| formula | symmetry | system | method | quadrupole coupling eQVzz/h of ⁹¹Zr [MHz] | net spin on the atom (in its Voronoi cell) [electrons] |
|---|---|---|---|---|---|
| alpha-alumina | R-3c, rhombohedral | C_O-Zr_Al, charge 0, spin 1/2, about C1 symmetry, nucleus: Zr with 5 O at 2.00 to 2.18 Å and 1 C at 2.04 Å, part of the defect, 2.04 Å from the atom with the most spin | r²SCAN on HSE06 geometries | 19.4 | 0.080 |